Computed values

We ran r2SCAN+rVV10 on gadolinium-doped Hf0.5Zr0.5O2 in the polar Pca2_1 phase, Gd on 12.5% of cation sites with compensating V_O on 3.12% of O sites (in-plane lattice fixed to the polar phase's (001) plane at -2% biaxial strain, most stable orientation of this phase, one Hf14Zr14Gd4O62 special quasirandom structure) (remark: not checked against measurements) and found that its energy difference from the polar Pca2_1 film, E − E_film(Pca2_1) is -24.4 meV per formula unit.

We ran PBEsol ΔSCF on r2SCAN+rVV10 geometries on an F atom (bonded to C, and to Al of the surface) of intact adsorbed hexafluorobutadiene on bare AlN(10-10) (coverage 1.08 per nm²) (remark: its lab check passed, but had no case like this; at best metastable, as a reacted form is lower) and found that its F 1s core ionization energy (relative to the vacuum level of the surface with no adsorbate, calibrated using one experimental peak) is 692.86 eV.

We ran optB86b-vdW on r2SCAN geometries on Os_i in HfN (hafnium mononitride) (Fm-3m) (remark: not checked against measurements; it pushes an atom of N off its site) and found that its solution energy of Os relative to bulk Os is 10.47 eV.

When flat-held layered hexagonal GaN containing P substituents on 4.17% of anion sites (no external stress, supercell composition Ga48P2N46) is calculated with r2SCAN+rVV10, the effective CN of Ga is 3.2, the mean bond length at Ga sites is 1.928 Å, the effective CN of N is 3.3, the mean bond length at N sites is 1.922 Å, the effective CN of P is 4.7 and the mean bond length at P sites is 2.251 Å.

When a Zn atom (bonded to 4 O; 2.34 Å from the defect) at two interstitial H from a split H2 (charge 0; as one H on metal and a hydroxyl; the metals nearest to either H are Zn at 1.6 Å, Zn at 2.3 Å, Zn at 2.4 Å, Zn at 2.4 Å and Zn at 2.6 Å) in amorphous In-Zn oxide (In:Zn = 1:3) is calculated with LAK on r2SCAN geometries (remark: such values missed their lab check; a learned potential made the glass), the nuclear quadrupole coupling constant C_Q of ⁶⁷Zn is 26.2 MHz.

We ran r2SCAN ΔSCF on r2SCAN+rVV10 geometries on a C atom (bonded to O and 2 C, and to O of the surface) of intact adsorbed hexafluoroacetylacetone (enol) on hydroxylated w-ZnO(0001) with a bridging OH coverage of 5.6 nm⁻² (coverage 0.92 × 10¹⁴ cm⁻²) (remark: its lab check passed, but had no case like this; the slab has an unscreened polarization field; the slab's own field lowers the top's lines by roughly 0.2 eV against the substrate's; a bond of the surface opens) and found that its C 1s core ionization energy (relative to the vacuum level of the surface with no adsorbate, calibrated using one experimental peak) is 291.50 eV.

We ran r2SCAN-D4//ωB97X-D3(BJ) on Sn(N(CH3)2)4 + Si2H6 → SnH(N(CH3)2)3 + CH3N(CH3)SiH2SiH3 (gas phase) (remark: not checked against measurements) and found that its ΔH of reaction at 298 K is -37.3 kJ mol⁻¹.

We ran HSE06 on r2SCAN geometries on an In atom (with a share of the trapped electrons; neighbours O at 2.13, 2.14, 2.15 and 2.45 Å; nearest metal Zn at 2.76 Å; 1.9 Å from the defect) at an O vacancy (charge 0; the missing O was bonded to 1 In and 2 Zn; nearest metals Zn at 1.4 Å, Zn at 1.7 Å, In at 1.9 Å, Zn at 3.4 Å and Zn at 3.5 Å) in a-InZnO (In:Zn = 1:1) (remark: such values missed their lab check, which had only other elements; a learned potential made the glass) and found that its ¹¹⁵In NQCC (C_Q) is 94 MHz and its quadrupolar asymmetry parameter ηQ is 0.68.

We ran r2SCAN+rVV10 on a gain peak (mostly the symmetric C-H stretch of CH2 bonded to two C; the lower in wavenumber of 2 such) in the infrared difference spectrum (after less before, reacting groups only, field normal to the surface, 20 cm-1 line width) of the step O-H* + Ir(EtCp)(cod) → O-Ir(cod)* + EtCpH (cod = 1,5-cyclooctadiene) on OH-terminated α-cristobalite SiO2(101) with 4.9 single Si-OH groups per nm² (lateral cell size 1.6 nm²) (remark: not checked against measurements; the product may have lower forms) and found that its height-matched single-line IR intensity gained per simulation cell is 24 km/mol.

We ran harmonic transition-state theory on rev-vdW-DF2 on the Ti(NH2)(HI)I2* fragmentation step giving Ti(NH2)I2* + HI* on a TiN(100) slab with an N/Ti mixed termination (remark: this method missed its lab check on barriers; a bond is so stretched that an adsorbate may be little more than its pieces; no saddle was found on the path) and found that its base-10 logarithm of the forward reaction rate constant in s⁻¹ at 200 °C is 12.1, its base-10 logarithm of the forward reaction rate constant in s⁻¹ at 300 °C is 12.4 and its base-10 logarithm of the forward reaction rate constant in s⁻¹ at 400 °C is 12.6.

When Sb_La in hexagonal lanthana (P-3m1) (total spin moment of 0 μB in the +2 charge state and 1 μB in the +1 charge state, with a metastable structure in the +1 charge state) is calculated with HSE06 (remark: one charge is never the lowest (negative U); one vibration describes it poorly; such values missed their lab check), the Huang–Rhys factor in charge state +2, starting from the geometry of charge state +1 is 63, the effective phonon energy ħΩ in charge state +2, along the +2/+1 configuration coordinate is 38 meV, the Huang–Rhys factor in charge state +1, starting from the geometry of charge state +2 is 66 and the effective phonon energy ħΩ in charge state +1, along the +2/+1 configuration coordinate is 20 meV.

When H_i–Mg_B in BN (boron nitride) (F-43m) (charge -2, Cs symmetry, local vibrational mode: the 3rd highest of 3, a bend or wag of H across its bond to B) is calculated with r2SCAN, the harmonic wavenumber is 1766 cm⁻¹.

We ran HSE06+D3(BJ) on the O interstitial near the amorphous HfO2/monolayer MoS2 interface (d = 3.7 Å from interface 2 into a-HfO2, first shell: 1 Hf / 1 O (charge +1), 3 Hf (charge -2)) (remark: one site in one model; a metastable level; the defect moves or rebonds away from this site; not converged with the cell's size; its depth differs with its charge; this method missed its lab check) and found that its E(0/-1) − Ev, 1L-MoS2 is 1.98 eV, its (0/-1) thermodynamic charge transition level referenced to the conduction-band minimum of monolayer MoS2, positive downward is 0.14 eV, its defect level (0/-1) above EV of a-HfO2 is 2.84 eV and its E_CBM(a-HfO2) − ε(0/-1) is 2.71 eV.

We ran harmonic transition-state theory on optB88-vdW//rev-vdW-DF2 on the reaction Al(CH3)2Cl* → Al(CH3)2* + Cl* on Al-terminated RuAl(100) precovered with 1.9 PF3 per nm² (1.07 nm² cell) (remark: the same calculation in rev-vdW-DF2 missed its lab check on clean surfaces' barriers; may be too fast, as any rise to the separated fragments isn't counted) and found that its log10 γ (reaction probability per gas-phase collision with the surface, no blocking by the layer, 300 °C) is 0.0.

We ran r2SCAN on B trapped at a vacancy of Ti in TiAlN2 (I4_1/amd) (B neighboring 3 N, after a single Al hop from its own site to one normally held by Ti) (remark: rough, from a coarse k-mesh) and found that its relaxation volume is -1.4 Å³.

We ran HSE06 on r2SCAN geometries on the 108 O atoms in a-InGaO (In:Ga = 1:5) (undefected host, quenched structure no. 5) (remark: such values missed their lab check; a learned potential made the glass) and found that its mean absolute C_Q(¹⁷O) (all sites) is 5.03 MHz, its magnitude of the ¹⁷O quadrupole coupling constant C_Q averaged over the 3 atoms with 2 metal nearest neighbors is 5.31 MHz, its magnitude of the ¹⁷O quadrupole coupling constant C_Q averaged over the 92 atoms with 3 metal nearest neighbors is 5.31 MHz and its magnitude of the ¹⁷O quadrupole coupling constant C_Q averaged over the 13 atoms with 4 metal nearest neighbors is 3.01 MHz.

We ran HSE06 on an O vacancy with added F near the interface of amorphous HfO2 on amorphous SiO2 (5.5 Å into the amorphous HfO2 from interface 1) (remark: one site in one model; shallow levels aren't counted) and found that its stable charge q between the valence and conduction band edges of a-HfO2 is 1 e.

When the recoil ejection of CuO from the surface of initially bare Cu(111), then modified (added O: 6.1 per nm²) (kick along the outward normal to the group CuO as a whole with ligands that it shared with its neighbours, which has 9 Cu-Cu and 2 O-Cu bonds to the surface and whose Cu lies 1.13 Å below the highest atom, 0.66 nm² cell at 0 K) is calculated with PBEsol on r2SCAN geometries (remark: the same calculation in r2SCAN missed its lab check on differences between elements' cohesive energies), the energy required to fully detach neutral CuO without re-optimisation of either fragment is 6.39 eV.

When an O atom (bonded to 1 Ga and 2 Zn; 2.94 Å from the defect) at an O vacancy holding two H (charge 0; as two H on metals; the missing O was bonded to 1 Ga and 3 Zn; nearest metals Ga at 1.6 Å, Zn at 2.1 Å, Zn at 2.2 Å, Zn at 3.0 Å and Zn at 3.5 Å) in a-GaZnO (Ga:Zn = 1:5) is calculated with r2SCAN (remark: not checked against measurements; a learned potential made the glass; includes a lasting rearrangement of the glass; with the core hole its sign may differ), the initial-state contribution to the O 1s binding energy shift from the average over O atoms in the defect-free film is -0.38 eV and the initial-state contribution to the O 1s binding energy shift, referenced to the same atom with no defect present is 0.12 eV.

We ran PBEsol ΔSCF on HSE06 geometries on an N atom (bonded to 3 Ga at 1.87 to 2.02 Å and 1 Al at 1.91 Å; 3.2 Å from the defect's centre; 1.0 Å into the Al0.25Ga0.75N from the interface at the Ga face (0001) of GaN) at an N vacancy (charge +3; 1.0 Å into the Al0.25Ga0.75N from the interface at the Ga face (0001) of GaN) in a stack of Al0.25Ga0.75N coherently grown on (0001)-oriented GaN (remark: atoms' shifts narrowly missed their lab check; one small model of the interface; the alloy is an ordered stand-in) and found that its N 1s core-level shift (CLS) referenced to the same atom in the defect-free cell is 1.14 eV, its N 1s core-level shift in the initial-state approximation, with respect to the same atom in the absence of the defect is 1.26 eV and its final-state (screening) contribution to the N 1s binding energy shift relative to the same atom in the defect-free structure is -0.12 eV.

We ran HSE06 on Pd on Ge's site in diamond-cubic Ge (Fd-3m) (net spin 1 μB at charge -1 and 0 μB at charge -2) (remark: the spin is unsure) and found that its ε(-/2-) − Ev is 0.66 eV and its Ec − ε(-/2-) is 0.14 eV.

We ran r2SCAN+rVV10 on the ligand transfer F* + TiCl4 → Cl* + TiFCl3, which hands Cl to a top Al atom (originally bonded to 3 O and 3 F; already with 1 Cl in place of as many F) on F-terminated α-Al2O3(0001) (15.3 F/nm²) (lateral cell area of 1.37 nm²) (remark: a surface atom is also pulled from its site; the product has a lower form) and found that its bond distance of the new Cl–Al bond in the final state is 2.08 Å.

We ran HSE06 on r2SCAN+rVV10 geometries on Zn-Hf co-doped wurtzite GaN with 16.7% Zn and 16.7% Hf on the cation sites ((0001) film, 0% biaxial strain, Ga32Zn8Hf8N48 SQS cell, homogeneous polarization switching via the h-BN-like structure) and found that its calculated E_gap (at the transition state) is 2.54 eV.

We ran RPBE//rev-vdW-DF2 on the reaction Ti(N(CH3)2)2Cl2* → Ti(N(CH3)2)2Cl* + Cl* on Si-terminated C49-TiSi2(021) (axes a < c < b) (remark: no saddle, as the path falls straight to the products; the reactant is unbound in this method, so this means little) and found that its forward barrier on the proposed reaction coordinate, measured from the adsorbed reactant is 0.27 eV.